DFT results

Mo(110) (clean) vs. a-SiO2 (4.1 OH nm⁻²), initial uptake of Mo(CO)6 after the inhibitor CF3COOH (100 Pa; a layer with a one-molecule gap in each cell wherever it stays), precursor at 10 Pa by transition-state theory on r²SCAN+rVV10 (no better than guessing on published processes) (remark: this method missed its lab check on sticking probabilities; first steps on ideal surfaces, not a film's selectivity; one patch of a glass that a learned potential made; the slab has a lower form; this approach missed its lab check on selectivity; uptake on Mo(110) is rough) => base-10 logarithm of the uptake rate on Mo(110) relative to SiO2 at 150 °C 2.7, base-10 logarithm of the uptake rate on Mo(110) relative to SiO2 at 250 °C 2.7